We ran ωB97M-V//ωB97X-D3(BJ) on gaseous NiI2 (name: nickel diiodide) (remark: not checked against measurements; the ion may have a lower form) and found that its ionization energy (adiabatic, cation rearranged) is 9.48 eV.
When the aqueous cleavage of the Ga-O bond of [Ga(OH)3-OSi(OH)3]⁻ (a cluster model of a silicate of Ga) by water (3 further explicit waters, in pure water, hydrolysis) is calculated with LC-ωPBE-D3(BJ)/SMD//B3LYP-D4 (remark: this method missed its lab check; includes the metal's uptake of water; the metal may hold too few waters; forms with a further bridge, which can be much lower, were left out), the Gibbs energy change ΔG for forming the prereaction complex from the separated reactants at 25 °C is 0.4 kJ mol⁻¹, the ΔG‡ (Ga–O cleavage, 25 °C, vs. separated reactants) is 73.3 kJ mol⁻¹ and the Gibbs free energy of the product complex relative to the separated reactants at 25 °C is 11.3 kJ mol⁻¹.
We ran r2SCAN on an O atom (bonded to 1 In and 3 Ga; 3.92 Å from the defect) at an O vacancy holding one H (charge +1; as H on metal; the missing O was bonded to 2 In and 1 Ga; nearest metals Ga at 1.9 Å, In at 2.0 Å, In at 2.1 Å, Ga at 3.4 Å and In at 3.6 Å) in amorphous In-Ga mixed oxide with a molar In-to-Ga ratio of 2:1 (remark: such values missed their lab check; a learned potential made the glass) and found that its electric quadrupole coupling constant C_Q of the O-17 nucleus is 2.51 MHz and its EFG asymmetry parameter η is 0.82.
When the vacancy–vacancy complex (V_O–V_O) in indium gallium zinc oxide (#10) (Ga and Zn ordered in rows, charge 0, on the O site with 2 Ga at 1.88 to 2.15 Å and 2 Zn at 1.97 Å, atom: Zn with 4 O at 2.01 to 2.26 Å, 1.7 Å from the defect) is calculated with HSE06 ΔSCF on r2SCAN geometries (remark: such values missed their lab check, which had only other elements), the Zn 2p BE shift vs. pristine crystal is 0.22 eV.
When the gas-phase dissociative ionization e⁻ + CH2NH2 → NH2CH + H⁺ + 2 e⁻ (parent molecule: aminomethyl radical) is calculated with B2GP-PLYP-D3(BJ)//ωB97X-D3(BJ) (remark: not checked against measurements), the thermochemical threshold at 0 K is 16.72 eV.
We ran r2SCAN+rVV10 on the hydrogen-terminated (100) surface of Si0.5Ge0.5 in the 2×1 reconstruction, each dimer atom singly capped, following adsorption of 19.6 oxygen atoms per square nanometer (1.23 nm² surface cell) (remark: a rebuilt layer, which a real surface needn't reach; one random arrangement of the alloy) and found that its broken back-bond count per simulation cell is 26.
When the reaction Pt(CH2CHCH2)(CH2CCH2)* → Pt(CH2CHCH2)* + CH2CCH2* on Pt(111) is calculated with r2SCAN+rVV10//rev-vdW-DF2 (remark: this method puts whole depositions too far uphill), the energy of reaction with all species adsorbed separately is -0.15 eV.
We ran B2GP-PLYP-D3(BJ)//ωB97X-D3(BJ) on gaseous NEt2 (name: diethylaminyl radical) and found that its adiabatic electron affinity (AEA) is 0.67 eV.
We ran r2SCAN+rVV10 on an unsupported (001) nanosheet comprising 2 cationic layers of orthorhombic Pca21-Hf0.5Zr0.5O2 (P ∥ c, alternating Hf/Zr planes, 2 H2O(ads) per face and 1 H⁺ moved (P+ face → P− face) per 26 Å²) (remark: not checked against measurements) and found that its E_surf (mean of both faces, relative to the crystal and free H2O at 0 K) is -0.2 J m⁻², its formation energy relative to monoclinic P21/c bulk and gas-phase H2O at 0 K is -109.9 meV per cation and its energy of the uncleaved crystal above the bulk monoclinic phase (space group P21/c) is 39.3 meV per cation.
We ran r2SCAN on HSE06 geometries on substitutional B on the Si site (B_Si) in α-quartz silicon(IV) oxide (#154) (q = +1, S = 1, approximate C2 symmetry) (remark: a lower, rearranged state exists; HSE06, which gave the structure, may spread the hole too far) and found that its total spin population on the B atoms is -0.03 electrons, its total spin population on the O atoms is 2.06 electrons and its total spin population on the Si atoms is -0.03 electrons.
We ran r2SCAN+rVV10//rev-vdW-DF2 on Ta(CH3OH)N adsorbed on N-terminated ε-TaN(10-11) (remark: the same calculation in rev-vdW-DF2 missed its lab check) and found that its formation energy relative to Ta(s), CH4(g), H2O(g), NH3(g) and H2(g) is -0.62 eV.
We ran harmonic transition-state theory on r2SCAN+rVV10//rev-vdW-DF2 on Rh(CH2CHCH2)(CH2CHCH)* dissociation into Rh(CH2CHCH2)* and CH2CHCH* on Rh(111) (remark: the same calculation in rev-vdW-DF2 missed its lab check on barriers; the saddle has no imaginary mode on a rigid slab; the slab's lower magnetic state isn't used) and found that its base-10 logarithm of the forward reaction rate constant in s⁻¹ at 200 °C is 8.5, its base-10 logarithm of the forward reaction rate constant in s⁻¹ at 300 °C is 9.4, its base-10 logarithm of the forward reaction rate constant in s⁻¹ at 400 °C is 10.0 and its log10 k_b (s⁻¹ per site, unit coverages) at 300 °C is 12.5.
We ran rev-vdW-DF2 on the elementary step SiCl2N(C(CH3)(NCH3))(CH3)* → SiClN(C(CH3)(NCH3))(CH3)* + Cl* on CoSi(100) with mixed Co/Si termination (remark: not checked against measurements) and found that its energy of reaction with all species adsorbed separately is 0.43 eV.
We ran harmonic transition-state theory on RPBE//rev-vdW-DF2 on the loss of one H atom from adsorbed CH3CH2CH2CH3 to the N/Ti-terminated TiN(100) surface, leaving CH3CH2CH2CH2* and H* and found that its log10 k_b (s⁻¹ per site, unit coverages) at 300 °C is 8.4 and its base-10 logarithm of the reactive sticking coefficient at 300 °C is -21.1.
When the reaction P-O + HF → P-F + H-O of one molecule with one P-O bond in phosphosilicate glass with one P to eight Si (modelled as Si32P4O74) (at one 1.58 Å bond picked for a low transition state, with the attacked P bonded to 4 O, and the leaving O to 1 P and 1 Si at an angle of 137° to the bond) is calculated with transition-state theory on r2SCAN+rVV10 (remark: not checked against measurements; the glass is a bond-switching model; other bonds change too; the highest of 2 saddles; the H passes by way of another atom; a higher saddle may lie on the way; no tunnelling or back reaction), the log₁₀ A (pre-exponential factor A in s⁻¹, with zero-point correction, 25 °C) is 11.9, the log10 of the rate constant in s⁻¹ from the pre-reaction complex at 400 °C is 1.7, the log10 of the number of reactions per bond per second at 400 °C when equilibrated with the gas at 1 bar is 0.4, the log₁₀ A (pre-exponential factor A in s⁻¹, with zero-point correction, 400 °C) is 11.9, the log10 of the rate constant in s⁻¹ from the pre-reaction complex at 900 °C is 6.0 and the log10 of the number of reactions per bond per second at 900 °C when equilibrated with the gas at 1 bar is 2.5.
When the reaction Ru(tmm)(CO)3 → Ru(tmm)(CO)2* + CO* (Ru(tmm)(CO)3 = tricarbonyl(trimethylenemethane)ruthenium) at a full inhibitor layer of benzaldehyde (bound by benzaldehyde → C7H5O* + ½ H2; 2.5 per nm²) on bare Ru(0001) (1.57 nm² cell) is calculated with r2SCAN+rVV10 (remark: not checked against measurements; from a constrained structure, not a true saddle; other bonds change too; the inhibitors move aside, over an unknown barrier; the top may be a constrained point on the way into the layer), the transition-state energy relative to the separated reactants is 1.72 eV and the ΔE_TS, inhibited minus uninhibited surface, each at its best site is 5.66 eV.
When bcc Mo bicrystal with an asymmetric Σ17 61.9° boundary, (1 -5 5)/(-7 -1 1), containing interstitial C (MLIP stability rank 54/64 (rank 1 most stable), solute coverage 0.71 atoms/nm²) is calculated with r2SCAN, the shortest carbon-molybdenum distance is 2.06 Å, the Bader charge of the C solute is -1.47 e and the V_Voronoi(C solute) is 10.9 Å3.
We ran PBEsol on rescaled r2SCAN geometries on cleavage along a (111) plane doped with In at Au sites in gold (#225) (In areal density 3.39 nm⁻², i.e. 1 per 4 in-plane primitive cells, uncharged cell, interlayer spacing 2.38 Å at the cut) (remark: not checked against measurements) and found that its relaxed W_sep (total for the two surfaces) is 1.69 J m⁻².
We ran LAK on interstitial O in a stack of orthorhombic Hf0.5Zr0.5O2 between TiN(111) electrodes (1.4 Å from the outermost electrode layer at interface 1, areal density 6.3×10¹³ cm⁻²) (remark: one site in one model) and found that its ΔN_Bader of the electrode due to the defect (positive for electrons gained) is -0.81 and its Bader partial charge of O is -1.46 e.
We ran B3LYP-D4/C-PCM on the first intermediate in the aqueous cleavage of the Si-O bond of Si(OSiH3)2(OH)-OSiH3 (a cluster model of SiO2) by acetic acid (3 further explicit waters, etchant at 1 mol/L, associative path; at this point: adduct) and found that its d(Si–O) for the bond to the leaving group is 1.749 Å.
When the reaction TiCpCl3* + Al* → TiCpCl2* + AlCl* on Al-terminated Al3Ti(110) is calculated with rev-vdW-DF2 (remark: this method puts whole depositions too far uphill), the energy of reaction with all species adsorbed separately is -1.15 eV.
We ran HSE06 on a C vacancy near the interface of SiO2 on 4H-SiC(11-20) (site coordinated to 4 Si in the 4H-SiC layer, at a distance of 6.8 Å from interface 2) (remark: one site in one model; a metastable level; this method missed its lab check) and found that its ε(-1/-2) − E_VBM, a-SiO2 is 4.85 eV and its (-1/-2) charge transition level below the CBM of amorphous SiO2 is 2.62 eV.
We ran r2SCAN molecular dynamics on the recoil ejection of CuF from the surface of surface obtained by adding 1.5 F atoms per nm² to bare Cu(111) (kick along the outward normal to the group CuF as a whole with ligands that it shared with its neighbours, which has 9 Cu-Cu and 2 F-Cu bonds to the surface and whose Cu lies 1.40 Å below the highest atom, 0.66 nm² cell at 0 K, one trajectory after a recoil of 5.423 eV) (remark: may be off, as the trajectory didn't conserve energy well) and found that its z(15.36 fs) − z(0) for CuF is 0.540 Å, its z(30.81 fs) − z(0) for CuF is 1.03 Å, its z(47.17 fs) − z(0) for CuF is 1.51 Å, its z(66.33 fs) − z(0) for CuF is 2.00 Å, its z(89.22 fs) − z(0) for CuF is 2.51 Å and its z(115.37 fs) − z(0) for CuF is 3.01 Å.
When near-interfacial V_O in an amorphous Al2O3/InGaZn4O7 bilayer, both layers amorphous (0.7 Å into the amorphous Al2O3 from interface 1, total charge +1, reaction: H in the O vacancy → the vacancy + H on a nearby anion) is calculated with r2SCAN + transition-state theory with a kT/h prefactor (remark: one path at one site in one model; not checked against measurements), the lg(k_f/s⁻¹), ZPE-corrected, at 125 °C is -8.4 and the lg(k_f/s⁻¹), ZPE-corrected, at 400 °C is 0.6.
We ran RPBE//rev-vdW-DF2 on SiF2* → SiF* + F* on W(110) (remark: not checked against measurements) and found that its energy of reaction with all species adsorbed separately is -0.37 eV.
We ran HISS + one-dimensional multiphonon theory with HSE06 coupling on an O monovacancy (V_O) in hafnium(IV) silicate (#141) (spin magnetic moments of 0 and 1 μB in charge states 0 and -1, respectively) (remark: one charge is never the lowest (negative U); the carrier changes its orbital on the way; from an extrapolated curve; near or past the s-wave limit, so it only shows fast capture; depends on where the coupling is taken; such values missed their lab check badly, and real capture can be far faster) and found that its electron-capture cross section of the 0 charge state at room temperature, direct multiphonon process is 7.5e-15 cm².
When Ge diffusing interstitially in bixbyite diindium trioxide (#206) (path: the lowest for long-range travel, charge +2) is calculated with r2SCAN (remark: a rival form or path lies close; not checked against measurements), the migration barrier at a hydrostatic volumetric strain of -1.5% is 1.014 eV, the migration barrier at a hydrostatic volumetric strain of +1.5% is 0.901 eV, the migration energy at -1% strain under uniaxial stress along [110], most favorable orientation is 0.964 eV and the migration energy at +1% strain under uniaxial stress along [110], most favorable orientation is 0.896 eV.
We ran PBEsol ΔSCF on HSE06 geometries on an O atom (bonded to 3 Hf at 2.04 to 2.16 Å; 5.2 Å into the amorphous HfO2 from the interface at the N face (000-1) of GaN) in a stack of GaN(0001)–HfO2 interface structure (remark: atoms' shifts narrowly missed their lab check; one small model of the interface) and found that its O 1s CLS vs. mean BE inside a-HfO2 is -0.40 eV, its initial-state (IS) term of the O 1s core-level shift (CLS) with the mean line inside the amorphous HfO2 taken as zero is -0.38 eV and its final-state contribution to the O 1s core-level shift relative to the mean line inside the amorphous HfO2 is -0.02 eV.
When paired Al_Hf and V_O at the 180° DW on (100) in o-HfO2 (Pca2_1) (with the tetragonal pattern reversed and the polar layers in register, charge +1, defect at (0, 0, 0) and (-0.25, -0.25, -0.25) of the non-polar parent's cell, 3-fold O site, one defect per 51 Å² of wall) is calculated with r2SCAN+rVV10 (remark: the defect changes its form as the wall passes), the shortest aluminum bond in the energetically preferred domain is 1.80 Å and the Al Bader charge in the more stable domain is 2.58 e.
When a C atom (in C2H6N; bonded to 3 H and N; one of 2 alike) of the adsorbed product of the step SiMe3(NMe2) → SiMe3* + NMe2* on bare (010) face of beta-Ga2O3 (0.73 nm⁻² coverage) is calculated with PBEsol ΔSCF on r2SCAN+rVV10 geometries (remark: its lab check passed, but had no case like this; the surface is metastable, as it has a lower form; the product may have lower forms), the C 1s core-level binding energy (CLBE, from the surface's pre-adsorption vacuum level, aligned to one measured peak) is 291.05 eV.
We ran B3LYP-D4/C-PCM with no outer waters on the monoanion [BiCl4(H2O)2]⁻ in water solution (singlet with an octahedral ligand arrangement) and found that its shortest bond distance d(Bi–Cl) is 2.634 Å, its d_max(Bi–Cl) is 2.740 Å, its shortest Bi–O(aqua) bond length is 2.670 Å and its greatest bismuth–oxygen bond length to an aqua ligand is 2.678 Å.
We ran LAK on r2SCAN geometries on an O atom (bonded to 3 In and 1 Ga; 3.30 Å from the defect) at an O vacancy (charge +2; the missing O was bonded to 3 In; nearest metals In at 2.3 Å, In at 2.4 Å, In at 2.5 Å, In at 2.8 Å and Ga at 3.7 Å) in amorphous In-Ga mixed oxide with a molar In-to-Ga ratio of 3:1 (remark: such values missed their lab check; a learned potential made the glass) and found that its electric quadrupole coupling constant C_Q of the O-17 nucleus is -1.89 MHz.